Computed values

crystal  case  method  remark  smallest bonded Hf–O distance [Å]  maximum bond distance r$_{max}$(Hf–O) [Å]  surface–adsorbate Hf–O bond length [Å]
hydroxylated monoclinic HfO2(001), with 7.6 bridging OH per nm²  surface Hf atom (bonded to 6 O, and to O of the adsorbate; 1.1 Å below the adsorbate-free surface's top heavy atom) beside the adsorbed product of the step O-H* + MoO2Cl2 → O-MoO2Cl* + HCl, coverage 0.95 per nm²  r2SCAN+rVV10  the product may have lower forms  2.00  2.29  2.28